formula  space group  system  method  remark  result
GeSe  Pmmn  -  r2SCAN+rVV10  -  highest zone-centre vibration of the computed cell 130.7 cm⁻¹
AlIn3N2PAs  P1, triclinic  -  DFT-r2SCAN  -  highest zone-centre vibration of the computed cell 648.6 cm⁻¹; energy of mixing from In4N2PAs and Al4N2PAs in the I-4 structure -7.182 meV/atom
FeMn4  I4/m, tetragonal  at 8 GPa  MEAM (force field)  -  highest zone-centre vibration of the computed cell 228.3 cm⁻¹
Mg5CdSe6  P31m  -  DFT-PBEsol  -  highest zone-centre vibration of the computed cell 286.4 cm⁻¹; energy of mixing from CdSe and MgSe in the P63mc structure 1.370 meV/atom
BaSr2Ca3As6  R32, rhombohedral  -  DFT-r2SCAN  -  highest zone-centre vibration of the computed cell 229.9 cm⁻¹; energy of mixing from BaCaAs2 and SrCaAs2 in the P-6m2 structure 6.839 meV/atom
ZnInAlSe2S2  C2  -  DFT-PBEsol  -  highest zone-centre vibration of the computed cell 432.6 cm⁻¹; energy of mixing from ZnInAlS4 and ZnInAlSe4 in the I-4 structure 3.503 meV/atom
La2SSeH2  P-3m1, trigonal  -  DFT-r2SCAN  -  highest zone-centre vibration of the computed cell 1081 cm⁻¹
VReAs  P4/nmm, tetragonal  -  PET-MAD-S 1.6 (machine-learned potential)  -  highest zone-centre vibration of the computed cell 361.7 cm⁻¹
CoPt2Ni  C2/m, monoclinic  -  EAM (force field)  -  highest zone-centre vibration of the computed cell 253.2 cm⁻¹
AgAuAl2S4  I-4, tetragonal  -  N12  -  highest zone-centre vibration of the computed cell 445.9 cm⁻¹
K2MnF2Cl4  I4/mmm, tetragonal  -  DFT-HSE06  -  highest zone-centre vibration of the computed cell 653.1 cm⁻¹; largest spin moment on one atom 2.818 μB
ordered ZnS0.5Se0.5  Cm, monoclinic  -  DFT-HSE06  -  highest zone-centre vibration of the computed cell 304.1 cm⁻¹
Lu2Sc2N2O3  Cm, monoclinic  -  DFT-r2SCAN  -  highest zone-centre vibration of the computed cell 746.2 cm⁻¹; energy of mixing from Lu4N2O3 and Sc4N2O3 in the C2/m structure 13.11 meV/atom
Sr2PBr  I4_1/amd, tetragonal  -  DFT-HSE06  -  highest zone-centre vibration of the computed cell 258.9 cm⁻¹
Lu2ZnIn  P4/mmm, tetragonal  -  SevenNet-l3i5 (machine-learned potential)  doubtful: it relaxed to a cell whose proportions differ from the given one's by over 8%  highest zone-centre vibration of the computed cell 132.1 cm⁻¹
In2AlGaP3As  Cm  -  DFT-r2SCAN  -  highest zone-centre vibration of the computed cell 397.7 cm⁻¹; energy of mixing from In2Ga2P3As and In2Al2P3As in the Cmm2 structure 1.028 meV/atom